Computed values

With r²SCAN+rVV10, we obtain for C36H24Cl4N2O8 (space group P-1) an electric field gradient V_zz at N of 2.53 ×10²¹ V/m², an asymmetry parameter of the electric field gradient at N of 0.75, a N quadrupolar coupling constant C_Q (absolute value) of 1.25 MHz and a position of the highest-frequency peak in the nitrogen NQR spectrum of 1.17 MHz.